Relaxed structures from a DFT study of Au on Si's site near the interface of pseudomorphic Si0.75Ge0.25 on Si(001)

They can include metastable forms and reference structures, such as a clean host or a free molecule. Learned potentials proposed many of the starting structures, and made any amorphous part.

A periodic cell (AuGe30Si209, charge -3), relaxed in r2SCAN:
240
Lattice="12.174 0 0 0 12.174 0 0 0 32.9198" pbc="T T T"
Si 7.914 0.599 0.688
Si 11.562 1.857 0.693
Si 3.038 3.034 0.711
Si 6.678 4.287 0.692
Ge 10.342 5.476 0.713
Si 1.827 6.686 0.712
Si 5.468 7.926 0.708
Ge 9.12 9.134 0.714
Ge 0.627 10.31 0.691
Si 4.267 11.566 0.712
Ge 0.011 0.028 2.088
Si 3.661 1.215 2.078
Ge 7.31 2.443 2.084
Si 10.968 3.635 2.107
Si 2.406 4.851 2.063
Si 6.101 6.108 2.057
Si 9.745 7.307 2.121
Si 1.226 8.48 2.111
Si 4.851 9.739 2.084
Si 8.47 10.977 2.088
Ge 4.247 5.496 3.443
Si 7.906 6.71 3.438
Si 1.867 0.608 3.463
Si 5.469 1.798 3.462
Si 9.164 3.032 3.477
Si 0.604 4.275 3.461
Si 11.575 7.891 3.476
Si 3.036 9.135 3.467
Si 6.664 10.354 3.456
Ge 10.305 11.567 3.496
Si 6.086 0.001 4.839
Si 3.607 7.32 4.846
Si 7.283 8.52 4.785
Si 10.966 9.705 4.825
Si 2.464 10.973 4.824
Si 9.721 1.244 4.889
Ge 1.216 2.43 4.862
Ge 4.869 3.624 4.881
Ge 8.527 4.877 4.854
Si 0.003 6.077 4.856
Si 7.887 0.641 6.22
Si 10.379 5.464 6.247
Si 1.819 6.682 6.23
Ge 5.475 7.885 6.21
Ge 9.119 9.089 6.193
Ge 0.616 10.358 6.218
Si 4.259 11.613 6.203
Si 11.544 1.815 6.259
Si 3.03 3.046 6.287
Si 6.705 4.251 6.27
Si 12.171 0.014 7.638
Si 3.654 1.219 7.622
Si 7.301 2.433 7.624
Si 10.971 3.64 7.617
Si 2.429 4.874 7.625
Si 6.074 6.052 7.629
Si 9.701 7.256 7.598
Si 1.208 8.499 7.59
Ge 4.877 9.786 7.606
Ge 8.533 10.982 7.618
Si 1.825 0.616 8.982
Si 5.472 1.851 8.989
Si 9.148 3.016 8.973
Si 0.608 4.262 8.995
Si 4.258 5.443 8.995
Si 7.903 6.647 8.972
Ge 11.525 7.925 8.975
Ge 3.009 9.136 9.016
Si 6.71 10.354 9.004
Si 10.374 11.572 9.03
Si 1.255 2.442 10.344
Si 8.51 4.823 10.317
Si 12.169 6.091 10.344
Ge 6.108 0.019 10.388
Si 9.733 1.211 10.374
Si 4.864 3.64 10.389
Ge 3.657 7.262 10.426
Ge 7.297 8.495 10.378
Si 10.949 9.756 10.416
Si 2.382 10.987 10.386
Ge 11.592 1.809 11.747
Si 6.73 4.244 11.707
Ge 10.317 5.504 11.724
Si 1.757 6.675 11.745
Si 7.948 0.623 11.796
Si 3.016 3.085 11.756
Si 5.511 7.812 11.825
Si 9.131 9.144 11.779
Si 0.609 10.338 11.779
Ge 4.22 11.573 11.798
Si 7.303 2.449 13.126
Si 2.436 4.922 13.086
Si 6.114 5.97 13.133
Si 9.708 7.327 13.149
Si 1.259 8.519 13.125
Si 3.612 1.275 13.155
Ge 10.944 3.666 13.187
Ge 4.872 9.669 13.198
Si 8.526 10.958 13.153
Si 0.013 12.142 13.164
Si 1.829 0.596 14.52
Si 9.074 3.069 14.532
Si 0.671 4.293 14.471
Au 4.245 5.493 14.514
Si 7.895 6.668 14.494
Ge 11.569 7.95 14.503
Si 10.353 11.555 14.514
Ge 5.465 1.869 14.56
Si 3.021 9.071 14.595
Si 6.729 10.337 14.552
Ge 9.726 1.225 15.904
Ge 1.261 2.468 15.894
Si 8.512 4.885 15.911
Ge 0.037 6.076 15.923
Si 7.285 8.482 15.889
Si 10.941 9.768 15.919
Si 2.426 10.95 15.891
Si 6.087 12.15 15.909
Si 4.946 3.744 15.958
Si 3.607 7.258 15.961
Si 7.884 0.595 17.297
Si 11.583 1.849 17.29
Si 3.125 3.079 17.278
Si 6.737 4.247 17.325
Si 10.336 5.468 17.277
Si 1.832 6.748 17.349
Si 5.442 7.913 17.266
Si 9.109 9.117 17.257
Si 0.602 10.367 17.274
Si 4.253 11.559 17.266
Si 0.003 0.014 18.642
Si 3.661 1.224 18.631
Si 2.445 4.879 18.648
Si 6.092 6.099 18.634
Si 9.736 7.305 18.634
Si 4.873 9.743 18.644
Si 8.514 10.943 18.639
Si 7.335 2.425 18.675
Si 10.958 3.659 18.652
Si 1.185 8.555 18.676
Si 1.835 0.613 20.003
Si 5.484 1.827 20.005
Si 9.151 3.031 20.031
Si 0.618 4.267 20.003
Si 4.27 5.488 20.006
Si 7.91 6.704 20.001
Si 11.542 7.93 20.02
Si 3.042 9.144 20.006
Si 6.689 10.359 20.011
Si 10.346 11.567 19.997
Si 6.095 0.01 21.374
Si 9.753 1.209 21.382
Si 1.22 2.438 21.364
Si 4.873 3.657 21.364
Si 8.525 4.875 21.363
Si -0.001 6.094 21.362
Si 3.652 7.313 21.363
Si 7.302 8.529 21.367
Si 10.941 9.75 21.378
Si 2.435 10.964 21.371
Si 7.919 0.615 22.737
Si 11.578 1.822 22.735
Si 3.046 3.049 22.724
Si 6.699 4.265 22.725
Si 10.35 5.482 22.725
Si 1.826 6.703 22.723
Si 5.476 7.919 22.726
Si 9.12 9.142 22.737
Si 0.608 10.351 22.727
Si 4.264 11.573 22.728
Si 0.007 0 24.097
Si 3.655 1.224 24.087
Si 7.308 2.442 24.09
Si 10.958 3.654 24.087
Si 2.433 4.874 24.083
Si 6.087 6.091 24.085
Si 9.738 7.308 24.087
Si 1.216 8.525 24.089
Si 4.869 9.745 24.087
Si 8.518 10.964 24.101
Si 5.48 1.831 25.448
Si 0.61 4.266 25.447
Si 4.26 5.481 25.444
Si 7.914 6.697 25.448
Si 11.563 7.916 25.45
Si 3.043 9.136 25.447
Si 1.832 0.613 25.453
Si 9.132 3.048 25.45
Si 6.691 10.352 25.454
Si 10.35 11.571 25.455
Si 6.083 0.004 26.813
Si 9.74 1.223 26.814
Si 1.219 2.441 26.81
Si 4.869 3.656 26.807
Si 8.52 4.87 26.811
Si 12.171 6.089 26.809
Si 3.651 7.308 26.804
Si 7.305 8.523 26.809
Si 10.957 9.742 26.811
Si 2.437 10.961 26.811
Si 7.91 0.612 28.171
Si 11.567 1.834 28.172
Si 3.046 3.05 28.169
Si 6.692 4.261 28.171
Si 10.346 5.477 28.17
Si 1.826 6.701 28.166
Si 5.478 7.912 28.165
Si 9.13 9.134 28.171
Si 0.611 10.353 28.168
Si 4.259 11.57 28.175
Si 0.003 0.005 29.529
Si 3.651 1.224 29.534
Si 7.298 2.434 29.533
Si 10.956 3.655 29.541
Si 2.436 4.876 29.528
Si 6.078 6.085 29.529
Si 9.733 7.302 29.527
Si 1.22 8.527 29.529
Si 4.872 9.737 29.524
Si 8.521 10.961 29.533
Si 1.827 0.613 30.894
Si 5.474 1.829 30.902
Si 9.123 3.041 30.894
Si 0.615 4.268 30.893
Si 4.255 5.482 30.899
Si 7.902 6.698 30.884
Si 11.564 7.91 30.879
Si 3.052 9.127 30.89
Si 6.692 10.35 30.889
Si 10.351 11.576 30.888
Si 8.492 4.867 32.239
Si 0.018 6.099 32.245
Si 7.274 8.515 32.243
Si 10.952 9.736 32.22
Si 2.47 10.963 32.239
Si 9.741 1.221 32.259
Si 1.218 2.44 32.255
Si 4.856 3.655 32.264
Si 3.647 7.306 32.268
Si 6.086 12.172 32.258

A periodic cell (AuGe30Si209, charge -2, net moment 1 μB), relaxed in r2SCAN:
240
Lattice="12.174 0 0 0 12.174 0 0 0 32.9198" pbc="T T T"
Si 7.914 0.6 0.688
Si 11.563 1.855 0.693
Si 3.038 3.034 0.711
Si 6.679 4.287 0.691
Ge 10.343 5.476 0.714
Si 1.829 6.685 0.71
Si 5.469 7.925 0.707
Ge 9.121 9.134 0.715
Ge 0.628 10.31 0.691
Si 4.268 11.565 0.711
Ge 0.012 0.027 2.087
Si 3.662 1.215 2.077
Ge 7.31 2.443 2.084
Si 10.969 3.635 2.106
Si 2.408 4.851 2.064
Si 6.103 6.108 2.058
Si 9.748 7.308 2.12
Si 1.228 8.48 2.109
Si 4.852 9.74 2.084
Si 8.471 10.978 2.087
Ge 4.248 5.497 3.444
Si 7.908 6.71 3.439
Si 1.868 0.608 3.462
Si 5.47 1.798 3.462
Si 9.164 3.032 3.476
Si 0.604 4.274 3.462
Si 11.578 7.893 3.475
Si 3.038 9.135 3.466
Si 6.665 10.355 3.455
Ge 10.306 11.567 3.495
Si 6.087 0.003 4.839
Si 3.61 7.32 4.845
Si 7.285 8.521 4.785
Si 10.969 9.707 4.826
Si 2.464 10.973 4.824
Si 9.722 1.245 4.889
Ge 1.218 2.43 4.862
Ge 4.87 3.625 4.88
Ge 8.53 4.877 4.855
Si 0.005 6.078 4.857
Si 7.889 0.644 6.219
Si 10.381 5.466 6.249
Si 1.821 6.683 6.229
Ge 5.477 7.886 6.21
Ge 9.121 9.09 6.192
Ge 0.617 10.361 6.219
Si 4.26 11.614 6.201
Si 11.545 1.817 6.258
Si 3.031 3.047 6.287
Si 6.707 4.252 6.268
Si -0.001 0.018 7.639
Si 3.656 1.22 7.622
Si 7.303 2.435 7.623
Si 10.974 3.641 7.618
Si 2.43 4.877 7.626
Si 6.077 6.053 7.629
Si 9.703 7.259 7.599
Si 1.209 8.501 7.589
Ge 4.878 9.789 7.605
Ge 8.536 10.984 7.615
Si 1.828 0.622 8.986
Si 5.473 1.851 8.988
Si 9.15 3.018 8.972
Si 0.611 4.264 8.998
Si 4.26 5.445 8.993
Si 7.904 6.65 8.974
Ge 11.527 7.928 8.976
Ge 3.009 9.141 9.013
Si 6.712 10.359 9.002
Si 10.375 11.575 9.028
Si 8.514 4.824 10.317
Si 12.169 6.095 10.346
Ge 6.109 0.021 10.389
Si 9.734 1.214 10.373
Si 1.26 2.448 10.352
Si 4.866 3.642 10.386
Ge 3.658 7.266 10.42
Ge 7.299 8.503 10.377
Si 10.949 9.759 10.415
Si 2.383 10.989 10.385
Ge 11.593 1.811 11.748
Si 6.731 4.242 11.704
Ge 10.318 5.506 11.727
Si 1.76 6.682 11.744
Si 7.949 0.625 11.795
Si 3.026 3.091 11.761
Si 5.512 7.82 11.815
Si 9.131 9.147 11.779
Si 0.608 10.342 11.777
Ge 4.221 11.575 11.797
Si 7.307 2.451 13.126
Si 2.447 4.938 13.091
Si 6.104 5.972 13.117
Si 9.699 7.328 13.15
Si 1.253 8.523 13.124
Si 3.618 1.276 13.158
Ge 10.954 3.669 13.189
Ge 4.87 9.671 13.197
Si 8.525 10.96 13.155
Si 0.013 12.145 13.164
Si 1.829 0.603 14.52
Si 9.081 3.07 14.532
Si 0.679 4.301 14.479
Au 4.256 5.493 14.53
Si 7.883 6.664 14.492
Ge 11.563 7.949 14.503
Si 10.353 11.556 14.514
Ge 5.475 1.86 14.564
Si 3.014 9.082 14.592
Si 6.728 10.334 14.553
Ge 9.726 1.226 15.905
Ge 1.261 2.471 15.899
Si 8.506 4.882 15.91
Ge 0.031 6.08 15.927
Si 7.283 8.479 15.888
Si 10.938 9.768 15.918
Si 2.425 10.957 15.889
Si 6.089 12.142 15.911
Si 4.942 3.73 15.959
Si 3.591 7.269 15.958
Si 7.884 0.592 17.298
Si 11.581 1.849 17.291
Si 3.125 3.072 17.286
Si 6.733 4.239 17.324
Si 10.329 5.468 17.277
Si 5.437 7.911 17.26
Si 9.107 9.115 17.258
Si 0.601 10.366 17.272
Si 4.252 11.557 17.268
Si 1.828 6.747 17.352
Si 0.002 0.013 18.642
Si 3.658 1.219 18.637
Si 2.445 4.878 18.648
Si 6.087 6.095 18.63
Si 9.734 7.304 18.635
Si 4.872 9.739 18.64
Si 8.513 10.94 18.64
Si 7.335 2.423 18.677
Si 10.954 3.659 18.653
Si 1.183 8.555 18.678
Si 1.834 0.608 20.005
Si 5.483 1.824 20.007
Si 9.15 3.029 20.032
Si 0.617 4.267 20.002
Si 4.269 5.486 20.006
Si 7.905 6.703 19.998
Si 11.54 7.929 20.022
Si 3.04 9.143 20.005
Si 6.687 10.355 20.011
Si 10.345 11.564 19.997
Si 6.093 0.007 21.374
Si 9.753 1.207 21.383
Si 1.219 2.436 21.363
Si 4.872 3.656 21.364
Si 8.522 4.874 21.361
Si 12.172 6.093 21.363
Si 3.65 7.311 21.363
Si 7.3 8.526 21.367
Si 10.939 9.749 21.38
Si 2.434 10.96 21.373
Si 7.917 0.612 22.736
Si 11.577 1.82 22.735
Si 3.045 3.048 22.723
Si 6.698 4.263 22.725
Si 10.347 5.481 22.724
Si 1.825 6.701 22.724
Si 5.474 7.917 22.726
Si 9.117 9.14 22.738
Si 0.606 10.348 22.729
Si 4.262 11.571 22.73
Si 3.653 1.223 24.088
Si 7.307 2.44 24.09
Si 10.957 3.653 24.086
Si 2.433 4.873 24.084
Si 6.086 6.09 24.085
Si 9.738 7.307 24.087
Si 1.214 8.523 24.089
Si 4.868 9.743 24.089
Si 8.516 10.963 24.101
Si 0.006 12.172 24.098
Si 5.479 1.829 25.447
Si 9.132 3.046 25.45
Si 0.608 4.264 25.447
Si 4.26 5.48 25.444
Si 7.913 6.696 25.447
Si 3.041 9.134 25.447
Si 1.831 0.612 25.453
Si 11.562 7.914 25.45
Si 6.689 10.351 25.456
Si 10.349 11.569 25.455
Si 6.082 0.004 26.813
Si 9.739 1.222 26.815
Si 1.217 2.44 26.81
Si 4.868 3.655 26.806
Si 8.52 4.869 26.81
Si 12.171 6.088 26.811
Si 3.651 7.306 26.804
Si 7.305 8.522 26.809
Si 10.957 9.741 26.812
Si 2.437 10.96 26.811
Si 7.909 0.61 28.171
Si 11.567 1.832 28.173
Si 3.045 3.048 28.169
Si 6.692 4.259 28.17
Si 10.345 5.476 28.171
Si 1.826 6.7 28.167
Si 5.477 7.911 28.164
Si 9.13 9.133 28.171
Si 0.611 10.351 28.169
Si 4.259 11.568 28.175
Si 0.004 0.004 29.529
Si 3.651 1.223 29.535
Si 7.298 2.433 29.534
Si 10.955 3.655 29.54
Si 2.436 4.875 29.528
Si 6.078 6.085 29.528
Si 9.733 7.302 29.527
Si 1.221 8.526 29.529
Si 4.873 9.736 29.524
Si 8.521 10.96 29.532
Si 1.826 0.612 30.894
Si 5.473 1.828 30.902
Si 9.123 3.04 30.893
Si 0.615 4.266 30.893
Si 4.255 5.481 30.898
Si 7.902 6.697 30.884
Si 11.564 7.909 30.879
Si 3.053 9.126 30.889
Si 6.692 10.349 30.889
Si 10.351 11.574 30.887
Si 8.494 4.867 32.239
Si 0.018 6.099 32.246
Si 7.275 8.515 32.244
Si 10.953 9.736 32.222
Si 2.47 10.962 32.239
Si 9.742 1.219 32.26
Si 1.219 2.439 32.256
Si 4.856 3.655 32.264
Si 3.649 7.305 32.267
Si 6.087 12.171 32.257

A periodic cell (AuGe30Si209, charge -1), relaxed in r2SCAN:
240
Lattice="12.174 0 0 0 12.174 0 0 0 32.9198" pbc="T T T"
Si 7.914 0.6 0.686
Si 11.563 1.855 0.692
Si 3.038 3.034 0.71
Si 6.679 4.287 0.69
Ge 10.343 5.475 0.715
Si 1.829 6.685 0.709
Si 5.468 7.925 0.705
Ge 9.12 9.134 0.713
Ge 0.628 10.31 0.689
Si 4.268 11.566 0.709
Ge 0.013 0.027 2.084
Si 3.663 1.215 2.075
Ge 7.31 2.443 2.082
Si 10.969 3.634 2.106
Si 2.407 4.851 2.062
Si 6.104 6.108 2.055
Si 9.748 7.309 2.119
Si 1.228 8.481 2.106
Si 4.852 9.74 2.081
Si 8.472 10.978 2.084
Ge 4.248 5.496 3.44
Si 7.908 6.71 3.437
Si 1.869 0.607 3.458
Si 5.47 1.798 3.459
Si 9.163 3.028 3.475
Si 0.604 4.275 3.459
Si 11.579 7.896 3.474
Si 3.038 9.134 3.463
Si 6.665 10.355 3.451
Ge 10.306 11.568 3.49
Si 6.088 0.002 4.834
Si 3.611 7.32 4.84
Si 7.284 8.521 4.78
Si 10.971 9.712 4.825
Si 2.465 10.973 4.819
Si 9.722 1.24 4.888
Ge 1.219 2.429 4.858
Ge 4.87 3.625 4.875
Ge 8.531 4.876 4.85
Si 0.004 6.08 4.854
Si 7.888 0.637 6.219
Si 10.381 5.465 6.245
Si 1.821 6.685 6.224
Ge 5.477 7.886 6.204
Ge 9.12 9.093 6.185
Ge 0.619 10.367 6.217
Si 4.26 11.613 6.194
Si 11.547 1.814 6.252
Si 3.032 3.046 6.281
Si 6.708 4.25 6.262
Si 0.002 0.023 7.642
Si 3.655 1.218 7.614
Si 7.305 2.432 7.616
Si 10.977 3.638 7.609
Si 2.429 4.877 7.617
Si 6.079 6.052 7.62
Si 9.701 7.262 7.589
Si 1.207 8.504 7.582
Ge 4.88 9.79 7.597
Ge 8.533 10.976 7.618
Si 1.834 0.63 8.991
Si 5.475 1.84 8.976
Si 9.156 3.011 8.961
Si 0.611 4.266 8.99
Si 4.26 5.445 8.982
Si 7.904 6.649 8.966
Ge 11.522 7.936 8.964
Ge 3.007 9.154 8.999
Si 6.705 10.348 9.007
Si 10.375 11.575 9.025
Si 8.53 4.822 10.298
Si 12.152 6.097 10.324
Ge 6.111 0.017 10.388
Si 9.74 1.214 10.371
Si 1.266 2.462 10.358
Si 4.871 3.636 10.365
Ge 3.651 7.273 10.396
Ge 7.293 8.488 10.385
Si 10.943 9.759 10.412
Si 2.382 10.994 10.386
Ge 11.601 1.814 11.748
Si 6.752 4.21 11.669
Ge 10.319 5.507 11.723
Si 1.738 6.717 11.707
Si 7.956 0.617 11.79
Si 3.046 3.108 11.764
Si 5.488 7.805 11.815
Si 9.123 9.144 11.78
Si 0.599 10.352 11.772
Ge 4.221 11.577 11.798
Si 7.335 2.447 13.121
Si 2.451 5 13.056
Si 6.103 5.915 13.082
Si 9.675 7.319 13.144
Si 1.226 8.529 13.118
Si 3.627 1.286 13.161
Ge 10.984 3.68 13.183
Ge 4.861 9.664 13.199
Si 8.523 10.957 13.156
Si 0.015 12.149 13.165
Si 1.838 0.596 14.519
Si 9.107 3.076 14.532
Si 0.71 4.32 14.49
Au 4.26 5.483 14.537
Si 7.856 6.647 14.5
Ge 11.54 7.943 14.504
Si 10.353 11.556 14.513
Ge 5.491 1.883 14.558
Si 2.998 9.059 14.585
Si 6.718 10.339 14.552
Ge 9.736 1.228 15.906
Ge 1.276 2.47 15.899
Si 8.518 4.878 15.916
Ge 0.022 6.085 15.934
Si 7.269 8.478 15.886
Si 10.929 9.766 15.919
Si 2.426 10.943 15.891
Si 6.088 12.155 15.913
Si 4.996 3.75 15.993
Si 3.54 7.241 15.983
Si 7.891 0.592 17.298
Si 11.589 1.855 17.291
Si 3.133 3.094 17.286
Si 10.33 5.469 17.288
Si 5.428 7.887 17.255
Si 9.098 9.109 17.258
Si 0.595 10.365 17.271
Si 4.251 11.557 17.265
Si 6.773 4.239 17.363
Si 1.793 6.745 17.39
Si 0.003 0.016 18.64
Si 3.666 1.225 18.633
Si 6.091 6.095 18.648
Si 9.731 7.306 18.641
Si 4.864 9.73 18.632
Si 8.511 10.936 18.639
Si 7.347 2.408 18.696
Si 10.958 3.658 18.658
Si 2.442 4.878 18.667
Si 1.172 8.57 18.696
Si 1.836 0.616 20
Si 5.484 1.822 20.014
Si 9.159 3.028 20.044
Si 0.613 4.264 20.015
Si 4.269 5.485 20.018
Si 7.909 6.706 20.011
Si 11.532 7.931 20.033
Si 3.04 9.145 20.011
Si 6.683 10.346 20.006
Si 10.345 11.564 19.995
Si 9.756 1.202 21.388
Si 1.219 2.434 21.37
Si 4.874 3.653 21.371
Si 8.523 4.873 21.369
Si 12.17 6.094 21.37
Si 3.649 7.313 21.37
Si 7.3 8.529 21.375
Si 10.936 9.753 21.386
Si 2.438 10.968 21.373
Si 6.089 12.172 21.374
Si 7.915 0.608 22.735
Si 11.578 1.817 22.741
Si 3.045 3.047 22.729
Si 6.698 4.263 22.731
Si 10.347 5.482 22.731
Si 1.824 6.702 22.729
Si 5.474 7.918 22.732
Si 9.116 9.143 22.744
Si 0.607 10.353 22.729
Si 4.262 11.571 22.735
Si 3.653 1.223 24.093
Si 7.307 2.436 24.091
Si 10.957 3.652 24.09
Si 2.433 4.873 24.087
Si 6.085 6.09 24.089
Si 9.737 7.309 24.091
Si 1.214 8.526 24.09
Si 4.867 9.743 24.094
Si 8.514 10.964 24.107
Si 0.006 12.171 24.103
Si 0.608 4.264 25.45
Si 4.259 5.48 25.448
Si 1.831 0.612 25.457
Si 5.479 1.829 25.451
Si 9.132 3.044 25.451
Si 7.912 6.697 25.45
Si 11.562 7.917 25.451
Si 3.04 9.135 25.45
Si 6.688 10.351 25.46
Si 10.348 11.569 25.458
Si 6.081 0.004 26.816
Si 9.739 1.222 26.817
Si 1.217 2.44 26.813
Si 4.869 3.655 26.809
Si 8.519 4.869 26.811
Si 12.171 6.09 26.811
Si 3.65 7.307 26.806
Si 7.304 8.522 26.812
Si 10.956 9.741 26.815
Si 2.437 10.96 26.815
Si 7.909 0.611 28.173
Si 11.566 1.833 28.175
Si 3.045 3.048 28.171
Si 6.692 4.26 28.171
Si 10.344 5.477 28.17
Si 1.826 6.7 28.168
Si 5.477 7.911 28.166
Si 9.129 9.133 28.173
Si 0.61 10.351 28.171
Si 4.258 11.569 28.178
Si 0.003 0.004 29.53
Si 3.65 1.224 29.536
Si 7.298 2.434 29.535
Si 10.955 3.656 29.54
Si 2.436 4.875 29.529
Si 6.078 6.085 29.529
Si 9.733 7.302 29.528
Si 1.22 8.526 29.53
Si 4.872 9.736 29.525
Si 8.52 10.96 29.533
Si 1.825 0.612 30.895
Si 5.473 1.829 30.902
Si 9.123 3.042 30.893
Si 0.615 4.267 30.892
Si 4.255 5.481 30.898
Si 7.902 6.697 30.884
Si 11.563 7.909 30.879
Si 3.053 9.126 30.889
Si 6.692 10.349 30.889
Si 10.351 11.574 30.887
Si 8.494 4.868 32.24
Si 0.017 6.098 32.247
Si 7.275 8.515 32.243
Si 10.952 9.736 32.221
Si 2.47 10.962 32.238
Si 9.742 1.22 32.259
Si 1.219 2.44 32.255
Si 4.856 3.655 32.264
Si 3.648 7.305 32.266
Si 6.086 12.171 32.256
